Calculated properties

r²SCAN predicts that Sc4GeS3 [No. 139] has a bulk modulus K of 98 GPa.
r2SCAN+rVV10 gives TaSm3O7 [No. 20] a bulk modulus K of 147 GPa.
r2SCAN+rVV10 gives Y5SbTe4 [I4/mmm] a bulk modulus K of 65 GPa.
r2SCAN+rVV10 gives Ge5Te6 [No. 166] a bulk modulus K of 40 GPa.
PBEsol gives Sc3GeN [No. 127] a bulk modulus K of 124 GPa.
r2SCAN+rVV10 gives Sn4Zr5 [No. 193] a bulk modulus K of 114 GPa.
r²SCAN predicts that Dy2SrO4 [No. 62] has a bulk modulus K of 122 GPa.
r²SCAN gives Cu2Pd4Li3 [No. 164] a bulk modulus K of 105 GPa.